Substitutional N on the O site neighboring substitutional Al on the Zr site in HfZrO4 [Pc] (polar orthorhombic phase, Hf and Zr in alternate (001) planes, charge +1, spin 1/2, on the O site with 1 Hf and 2 Zr at a mean 2.11 Å, about C1 symmetry, nucleus: Hf with 7 O at 2.05 to 2.27 Å, 3.06 Å from the atom with the most spin) was studied in PBEsol on HSE06 geometries (remark: the isotropic part lacks core polarization), where its isotropic component of the ¹⁷⁷Hf hyperfine tensor equals 33.4 MHz and its dipolar ¹⁷⁷Hf hyperfine coupling constant T (A∥ = a_iso + 2T) equals 2.89 MHz.
Within PBEsol on HSE06 geometries, substitutional W on the Hf site neighboring substitutional C on the O site in monoclinic HfO2 (charge -2, spin 1, on the O site with 4 Hf at a mean 2.20 Å, about C1 symmetry, nucleus: Hf with 6 O at 2.08 to 2.30 Å and 1 C at 2.10 Å, 3.88 Å from the atom with the most spin) (remark: hardly checked against measurements for such a metal; the isotropic part lacks core polarization) is found to have an isotropic component of the ¹⁷⁷Hf hyperfine tensor of 15.0 MHz and a dipolar ¹⁷⁷Hf hyperfine coupling constant T (A∥ = a_iso + 2T) of 1.61 MHz.
Al on Si's site next to B on Si's site in HfSiO4 [I41/amd] (charge -1, spin 1/2, about Cs symmetry, nucleus: Hf with 8 O at 2.08 to 2.36 Å, 2.36 Å from the atom with the most spin) was studied in PBEsol on HSE06 geometries (remark: the isotropic part lacks core polarization), where its isotropic component of the ¹⁷⁷Hf hyperfine tensor equals -9.13 MHz and its dipolar ¹⁷⁷Hf hyperfine coupling constant T (A∥ = a_iso + 2T) equals -0.38 MHz.